Crystal; Space group; Case; Method; Remark; Result
La2Ir2Cu; Immm; -; PET-OMat-S (machine-learned potential); -; atomic volume 22 A^3/atom
Ag2Au2SeS; Pm; -; PBEsol; -; atomic volume 23 A^3/atom
Ba3Fe2PbO9; P-3m1; -; PBEsol+DMFT; not the ground state; "maximum dynamically screened moment of a d shell in the paramagnetic state 3.696 Bohr magnetons; largest instantaneous d-shell magnetic moment 3.865 Bohr magnetons"
Mg2SnZn2O5; R3m; -; PBEsol; -; heat of formation -1.8 eV per atom
MnFe2Ni; R-3m; -; r2SCAN; without LO-TO splitting; top zone-centre optical mode 282 cm-1
Pt3Sn2Pb; R32; -; PBEsol; -; "D(E) averaged from about 0.4 eV below to about 0.4 eV above EF 0.402 states/eV per atom; highest Gamma-point phonon wavenumber of the calculated cell 185.2 cm-1; mixing enthalpy with respect to P63/mmc PtSn and P63/mmc PtPb 4.701 meV per atom"
Al2B4N3P3; C222; -; PBEsol; without LO-TO splitting; top zone-centre optical mode 895 cm-1
Au2CdSiSeTe3; Cm; lattice fixed to that of Ag2CdSiSeTe3; r²SCAN0+SOC; -; calculated band gap 1.0 eV
LaLu2Ga2; Fmmm; -; OFR2; -; D(E) averaged from about 0.4 eV below to about 0.4 eV above EF 0.787 states/eV per atom
HfTiVSi6; Cm; -; r2SCAN; -; D(E) averaged from about 0.2 eV below to about 0.2 eV above EF 0.439 states/eV per atom
Hg2Zn4S5Se; R3m; -; r2SCAN; -; electron band mass 0.13 mₑ
Na2HgSnSe2S2; C2; -; PBEsol; -; "hole eff. mass (directional harmonic avg.) 0.532 mₑ; GH 6.62 GPa; modulus of elasticity (Hill average) 18.26 GPa; highest Gamma-point phonon wavenumber of the calculated cell 330.5 cm-1; mixing enthalpy with respect to I-4 Na2HgSnSe4 and I-4 Na2HgSnS4 1.749 meV per atom; polycrystalline Poisson's ratio ν (Hill average) 0.379"